Simulation summary

| Formula | System | Method | Remark | Result |
|---|---|---|---|---|
| pristine AlN (10-10) facet | surface N atom (bonded to 3 Al, and to Si of the adsorbate; 0.1 Å above the adsorbate-free surface's top heavy atom) beside reacted SiH2Cl2 (split into ClH2Si (on Al and N) and Cl (on Al)), coverage 1.08 per nm² | PBEsol ΔSCF on r2SCAN+rVV10 geometries | its lab check passed, but had no case like this; other products may be lower | core-level N 1s binding energy (from the vacuum level of the adsorbate-free surface, calibrated to one measured line) 402.53 eV; core-level N 1s binding-energy shift (relative to the substrate's own line) 1.18 eV |
| insertion reaction GeH<sub>4</sub> + SiCl<sub>2</sub> → GeH<sub>3</sub>SiHCl<sub>2</sub> in the gas phase | - | r2SCAN-D4//ωB97X-D3(BJ) | - | reaction enthalpy at 298 K -163.1 kJ/mol |